ωB97M-V/SMD//B3LYP-D4 gives the attack of HF(aq) that breaks the Si–N bond of Si(NH2)2F-NHSiH3 (a cluster representing silicon nitride) (1 further explicit water, etchant at 1 mol/L, associative path) (remark: this method missed its lab check) a free energy of the product complex with respect to the isolated reactants at 25 °C of -80.8 kJ/mol.

DFT-r2SCAN predicts that Bi incorporated on the Ti sublattice in anatase (TiO2) (most stable configuration of each charge state) (remark: not checked against measurements) has a lowest principal value of the defect elastic dipole, q = -1, Fermi energy at the valence-band maximum (expansion positive) of 22.8 eV, an intermediate principal value of the elastic dipole tensor (positive = expansive) for charge state -1, Fermi level at the VBM of 26.7 eV and a largest principal value of the elastic dipole tensor in charge state -1 with the Fermi level at the VBM (positive for lattice expansion) of 26.7 eV.

optB88-vdW//rev-vdW-DF2 predicts that an adsorbate layer of NH on NiSi2(111) with Si termination (1.15 nm² surface supercell) (remark: not checked against measurements; lies above a mixture of thinner and denser layers in rev-vdW-DF2) has an adlayer formation energy per adsorbate at 3.5/nm², with gaseous NH3 and H2 as reference states of 0.17 eV.

r²SCAN+rVV10 on r²SCAN geometries gives amorphous La2Si2O7 with one added Ru atom (q = +2, EF = Eg/2 above the VBM, average of the lowest-energy sites of all cells) (remark: not checked against measurements; a learned potential made the glass) a solution energy relative to bulk Ru of 2.61 eV and an E_sol vs. isolated Ru atom of -4.06 eV.

harmonic transition-state theory on RPBE//rev-vdW-DF2 gives the elementary step Rh(PF3)2* → Rh(PF3)* + PF3* on Si-terminated RhSi(011) in the MnP structure (b < a < c setting) a decadic logarithm of the forward rate coefficient in s⁻¹ at 200 °C of -2.4, a decadic logarithm of the forward rate coefficient in s⁻¹ at 300 °C of 0.3, a decadic logarithm of the forward rate coefficient in s⁻¹ at 400 °C of 2.1 and a log10 of the backward rate constant in site⁻¹ s⁻¹ at 300 °C and unit coverages of 4.3.

r²SCAN+rVV10 gives the reaction AlCl3(g) → AlCl2* + Cl* (dissociative adsorption) at the two atoms of one dimer (bare Si and bare Si) on 2×1-reconstructed Si(001) with all other surface sites terminated by Cl (2.36 nm² surface cell) (remark: its k-points omit Γ, so the gap may be too wide) a slab HOMO energy vs. vacuum before reaction of -6.06 eV and a lowest unoccupied energy level of the starting slab with respect to vacuum of -4.90 eV.

RPBE + dilute-defect thermodynamics with r²SCAN vibrations predicts that Zr vacancy in Al3Zr (I4/mmm) (D023 structure) (remark: the same calculation in r2SCAN missed its lab check on diffusion in compounds) has a log₁₀ of the thermal-equilibrium defect concentration per lattice site at 400 °C at exact stoichiometry of -10.3, a log10 ceq (per lattice site) at 400 °C, Al-rich by 0.2 at.% of -3.1 and a log10 ceq (per lattice site) at 400 °C, Zr-rich by 0.2 at.% of -16.1.

DD-r²SCAN + one-dimensional multiphonon theory with HSE06 coupling predicts that a C monovacancy next to a C monovacancy in 4H-SiC (on two quasi-cubic C lattice sites, total spin moment 1 μB in the -1 charge state and 0 μB in the -2 charge state) (remark: such values missed their lab check badly, and real capture can be far faster) has an electron capture cross section by direct multiphonon emission at 300 K for the defect in charge state -1 of 7.9e-17 cm².

r²SCAN+rVV10//rev-vdW-DF2 predicts that atomic H adsorbed on Si-terminated CoSi2(111) precovered with 16.1 Si per nm² (1.12 nm² surface supercell) (remark: the same calculation in rev-vdW-DF2 missed its lab check on clean surfaces) has a ΔE_form, H2(g) reference of -0.52 eV and a weakening of adsorption relative to the clean surface (positive if weaker) of -0.02 eV.

DFT-r2SCAN predicts that an O atom (neighbours Ga at 1.83 Å (which has 2 O), Ga at 1.90 Å (4 O), In at 2.12 Å (5 O); 2.72 Å from the defect) at an O vacancy holding one H (charge 0; as H on metal; the missing O was bonded to 2 In and 1 Ga; nearest metals Ga at 1.9 Å, In at 2.0 Å, In at 2.3 Å, Ga at 3.3 Å and Zn at 3.4 Å) in amorphous In-Ga-Zn oxide (In:Ga:Zn = 3:2:1) (remark: not checked against measurements; a learned potential made the glass; it may ionize in a larger cell; this form is never the stable one in HSE06) has a Fermi contact coupling A_iso of ¹⁷O of -41.6 MHz, a smallest-magnitude principal value of the ¹⁷O hyperfine tensor of -33.2 MHz, a ¹⁷O hyperfine principal value (intermediate in magnitude) of -33.7 MHz and a principal ¹⁷O hyperfine coupling constant of largest magnitude of -58.0 MHz.

optB88-vdW//rev-vdW-DF2 predicts that cod/Ir(111) (1.61 nm² cell, cod: 1,5-cyclooctadiene) (remark: not checked against measurements) has an E_ads per adsorbate at 0.6 nm⁻² (average, negative = bound) of -2.01 eV, an E_ads per adsorbate at 1.2 nm⁻² (average, negative = bound) of -1.94 eV, an E_ads per adsorbate at 1.9 nm⁻² (average, negative = bound) of -1.90 eV, an E_ads per adsorbate at 2.5 nm⁻² (average, negative = bound) of -1.84 eV and an E_ads per adsorbate at 3.1 nm⁻² (average, negative = bound) of -1.86 eV.

PBEsol ΔSCF on r²SCAN+rVV10 geometries predicts that a surface O atom (bonded to Ga and In; level with the surface's top heavy atom; one of 2 alike) of bare a-InGaZnO4 surface (remark: its lab check passed, but had no case like this; one small patch, and a learned potential made the glass) has an O 1s XPS binding energy on the vacuum scale with single-line experimental calibration of 535.37 eV and an EB(O 1s) − EB(substrate O 1s) of -0.71 eV.